{"formula": "ordered W0.25Mo0.75Se0.75Te1.25", "sg": "P3m1", "case": "+1.5% biaxial strain in the (0001) plane", "xc": "rev-vdW-DF2", "energy relative to the unstrained cell [meV/atom]": 5.228, "mean in-plane stress, positive in tension [GPa]": 2.410}
{"formula": "NaFeP (sodium iron phosphide)", "sg": "P4/nmm", "case": "at 4.5 GPa", "xc": "r2SCAN-L", "calculated band gap [eV]": 0.00}
{"formula": "ordered TiSe0.75Te1.25", "case": "2D form", "xc": "PBEsol", "density of states within about 0.2 eV of the Fermi level [states/eV per atom]": 0.476}
{"formula": "TiPtO4", "sg": "Immm", "xc": "SevenNet-l3i5 (machine-learned potential)", "energy of formation [eV/atom]": -1.72}
{"formula": "PbPtO3 (lead platinum oxide)", "sg": "Cmcm", "xc": "MACE-MPA-0+D3(BJ) (machine-learned potential)", "remark": "without LO-TO splitting", "top optical phonon [cm-1]": 530}
{"formula": "intermetallic Sc3Au2In", "sg": "P4/mmm", "xc": "OFR2", "density of states within about 0.2 eV of the Fermi level [states/eV per atom]": 0.694}
{"formula": "Ir2AlInO8", "sg": "P-1", "xc": "r²SCAN", "density of states within about 0.4 eV of the Fermi level [states/eV per atom]": 0.442}
{"formula": "Zn2Al3", "sg": "P-3m1", "case": "on the lattice of Au2Al3", "xc": "HSE06", "remark": "doubtful", "density of states within about 0.2 eV of the Fermi level [states/eV per atom]": 0.381}
{"formula": "Ru3Co5", "sg": "Pmm2", "xc": "r²SCAN", "net moment [μB/atom]": 0.95}
{"formula": "Pb2SnZnTe4 (lead tin zinc telluride)", "sg": "P4/mmm", "case": "at 2 GPa", "xc": "vdW-DF-C09", "density of states within about 0.2 eV of the Fermi level [states/eV per atom]": 0.195}
{"formula": "Zr2CoRuSi2", "sg": "C2/m", "xc": "HISS", "density of states within about 0.2 eV of the Fermi level [states/eV per atom]": 0.296, "shear modulus (Hill average) [GPa]": 121.5, "Young's modulus (Hill average) [GPa]": 304.3, "Poisson's ratio (Hill average)": 0.253, "longitudinal speed of sound in a polycrystal [km/s]": 7.083, "transverse speed of sound in a polycrystal [km/s]": 4.075}
{"formula": "intermetallic Ti4Ni", "sg": "I4/m", "xc": "SevenNet-0 (machine-learned potential)", "lowest optical phonon at the zone centre (negative if imaginary) [cm⁻¹]": 92.60}
{"formula": "Na5H4F", "sg": "R-3m", "xc": "mBJ", "mean electron mass [m_e]": 0.66}
{"formula": "AgCNO", "sg": "Cm", "xc": "revTPSS", "calculated band gap [eV]": 2.30}
{"formula": "intermetallic IrCoRhAl4", "sg": "Amm2", "case": "-1% biaxial strain in the (001) plane", "xc": "PET-OMat-S (machine-learned potential)", "volume [Å³/atom]": 14.2}
{"formula": "LiAgPb2S3 (lithium silver lead sulfide)", "sg": "Cm", "xc": "PBEsol", "energy of formation [eV/atom]": -0.58}
{"formula": "La2AsBi", "sg": "P4/mmm", "case": "on the lattice of Y2AsBi", "xc": "HSE06", "density of states within about 0.2 eV of the Fermi level [states/eV per atom]": 0.075}
{"formula": "intermetallic Cr2Ni2AgAu3", "sg": "Fmmm", "xc": "r2SCAN+rVV10", "density of states within about 0.2 eV of the Fermi level [states/eV per atom]": 0.668, "spin polarisation near the Fermi level [%]": 55.12, "largest spin moment on one atom [μB]": 3.704}
{"formula": "GeSn11", "sg": "P31m", "xc": "r²SCAN", "lattice constant a [Å]": 7.925, "lattice constant c [Å]": 7.538, "density [g/cm³]": 5.583, "mean distance to the nearest neighbour [Å]": 2.763, "shortest distance from Ge to its first shell of neighbours [Å]": 2.673, "longest distance from Ge to its first shell of neighbours [Å]": 2.680}
{"formula": "TaNbVN3 (tantalum niobium vanadium nitride)", "sg": "P3m1", "case": "+1% biaxial strain in the (0001) plane", "xc": "r²SCAN", "volume [Å³/atom]": 10.3}
{"formula": "Ni7Si (nickel silicide)", "sg": "Fm-3m", "case": "-1.2% uniaxial strain along [111]", "xc": "SOGGA", "net moment [μB/atom]": 0.30}
{"formula": "Ba2BiSb3Se8", "sg": "Cm", "xc": "MS-PBEl", "mean electron mass [m_e]": 0.20}
{"formula": "OsHBr2Cl4", "sg": "C2/m", "xc": "HSE06+D3", "shortest distance from Cl to its first shell of neighbours [Å]": 2.270, "longest distance from Cl to its first shell of neighbours [Å]": 2.270}
{"formula": "intermetallic MgTi2Pt9", "sg": "P4/mmm", "xc": "PBEsol", "lowest optical phonon at the zone centre (negative if imaginary) [cm⁻¹]": 67.06}
{"formula": "IrPd2AgO6 (iridium palladium silver oxide)", "sg": "R3", "xc": "vdW-DF-cx", "density of states within about 0.2 eV of the Fermi level [states/eV per atom]": 0.658}
{"formula": "IrRu4Ag3", "sg": "P3m1", "xc": "r²SCAN", "remark": "doubtful: it includes the strain energy of another functional's geometry", "energy of formation [eV/atom]": 0.12}
{"formula": "Nb6FeSb2", "sg": "P-62m", "xc": "OFR2", "remark": "doubtful: it includes the strain energy of another functional's geometry", "energy of formation [eV/atom]": -0.16}
{"formula": "intermetallic Al2W5", "sg": "R-3m", "xc": "HISS", "volume [Å³/atom]": 15.5}
{"formula": "Pb4SnSTe4", "sg": "I4/mmm", "case": "-2.4% uniaxial strain along [001]", "xc": "PET-OMAD-S (machine-learned potential)", "energy relative to the unstrained cell [meV/atom]": 7.524, "uniaxial stress, positive in tension [GPa]": -3.364}
{"formula": "LaPSbY", "sg": "R3m", "xc": "PBEsol", "lowest optical phonon at the zone centre (negative if imaginary) [cm⁻¹]": 108.2}
{"formula": "intermetallic Sc3CoPt2", "sg": "P4/mmm", "case": "at 12 GPa", "xc": "PBEsol+DMFT", "calculated band gap [eV]": 0.00}
{"formula": "orthorhombic tridymite (O2Si)", "sg": "C2221", "case": "+3.6% shear strain between [001] and [100]", "xc": "non-SCC DFTB (tight binding)", "energy relative to the unstrained cell [meV/atom]": 1.541, "shear stress [GPa]": 0.989}